Computed values

Formula	Symmetry	Case	Theory	Remark	Result
water-solvated [Ce(C₆H₅O₇)(OH)(H₂O)₄] complex	-	square antiprismatic, singlet, ligand bound by 1 alcohol O and 2 carboxyl O, protonated at carboxyl O; ligand, in any protonation state: citrate	ωB97M-V/SMD//B3LYP-D4 with no outer waters	-	HOMO energy -9.700 eV; LUMO energy (may be a diffuse state) -1.282 eV; continuum solvation energy -336.3 kJ/mol; dipole moment 24.42 D
boron in place of an ruthenium atom in amorphous Ru₅₀Ti₅₀	-	arithmetic mean over sites	PBEsol on r²SCAN geometries	not checked against measurements; a learned potential made the glass; the glass settled further at some sites	substitution energy (against bulk B and bulk Ru) 0.45 eV
fluorinated monoclinic HfO2(-111), with 18.3 F per nm²	-	reaction Hf* + 4 F* + SiCl4(g) → Hf vacancy + HfF3Cl(g) + SiFCl3(g) at a top Hf atom (originally bonded to 6 F; already out on the surface, 6.3 Å from its lattice site), in a rebuilt form of the surface, 1.31 nm² cell	rev-vdW-DF2//r²SCAN+rVV10	r2SCAN+rVV10 missed its lab check on which materials etch; the surface has many rebuilt forms, and lower ones may exist; the surface is metastable, as it has a lower form	overall reaction energy per atom removed 1.74 eV
single Al adatom at an A step (with a square microfacet) of Hf(0001)	-	-	transition-state theory on r²SCAN+rVV10 with PBEsol's prefactor	this method missed its lab check on barriers; the slab's magnetism may be an artefact; the prefactor is assumed, and may be tenfold off	rate per path of descending the step by exchange (25 °C) 18000 s⁻¹; rate per path of descending the step by exchange (100 °C) 920000 s⁻¹; rate per path of descending the step by exchange (250 °C) 8.2e+07 s⁻¹; rate per path of descending the step by exchange (400 °C) 1e+09 s⁻¹
rutile titania	P4₂/mnm	titanium-site iridium, total magnetic moment 3 μB for q = +2 and 2 μB for q = +1	r2SCAN meta-GGA	depends on the cell's size; such energies were too low in their lab check	vertical emission energy if radiative (electron capture at charge +2) 0.91 eV
vapor-phase ligand metathesis of WH₃Cl₂ with SiH₄ giving WH₄Cl and SiH₃Cl	-	-	PBE0-D3(BJ)//ωB97X-D3(BJ)	not checked against measurements; strong spin-orbit coupling is left out	reaction enthalpy at 298 K 66.8 kJ/mol
amorphous In-Ga-Zn oxide (In:Ga:Zn = 1:3:6)	-	Ga atom (bonded to 4 O at 1.82 to 1.87 Å) (the lower in coupling of 2 such), defect-free, quenched sample 8	r²SCAN with semicore states	such values missed their lab check; a learned potential made the glass	quadrupole coupling C_Q of ⁷¹Ga 11.3 MHz
OH-terminated amorphous HfO₂ (6.7 OH nm⁻²)	-	band of the O-H stretch of OH bonded to two Hf (the higher in wavenumber of 2 such; one mode per cell) at the reacting site after the step O-HfCl3* + H2O → O-HfCl2(OH)* + HCl (earlier: HfCl4 binds at O-H and loses Cl as HCl), cell area 1.2 nm²	r²SCAN+rVV10	one small patch, and a learned potential made the glass; the product may have lower forms	mean length of the stretching bonds 0.959 Å; Cartesian force constant between the bond's two atoms (along the bond) 50.7 eV/Å²
Ti(CH3NCH2)(N(CH3)2)3 adsorbed on Si/Ti-terminated C54-TiSi2(131) (axes a < b < c)	-	-	r²SCAN+rVV10//rev-vdW-DF2	the same calculation in rev-vdW-DF2 missed its lab check	formation energy (against Ti(s), CH4(g), NH3(g) and H2(g)) 3.55 eV
monoclinic zirconium oxide	P2₁/c	zirconium-site vanadium, charge 0, spin 1/2, about C1 symmetry, nucleus: Zr with 7 O at 2.07 to 2.28 Å, 3.31 Å from the atom with the most spin	r²SCAN on HSE06 geometries	hardly checked against measurements for such a metal; the isotropic part lacks core polarization; in a test radical the isotropic part was over 25% off the all-electron value	axial ⁹¹Zr hyperfine coupling b (A∥ = a + 2b) -0.75 MHz
wurtzite aluminium nitride	P6₃mc	complex formed by nitrogen-site carbon and an aluminum-site vacancy, total magnetic moment 0 μB for q = +2 and 1 μB for q = +1	DD-r²SCAN	it has rearranged away from the named sites; the same atoms are lower as another defect; one charge is never the lowest (negative U); an unsure charge correction; such values missed their lab check	vertical emission energy if radiative (electron capture at charge +2) 2.24 eV; vertical photoionization energy (electron release from charge +1) 4.73 eV; vertical emission energy if radiative (hole capture at charge +1) 1.92 eV; vertical photoionization energy (hole release from charge +2) 4.40 eV
a bilayer of WSSe (Se-W-S from the bottom) on WSSe (S-W-Se from the bottom) sliding from AbA BcB to AbA CaC stacking	-	at -4% biaxial strain, sites lettered from the bottom, anions in capitals	r²SCAN+rVV10	this method missed its lab check	width of a shear domain wall (Frenkel-Kontorova model) 5.61 nm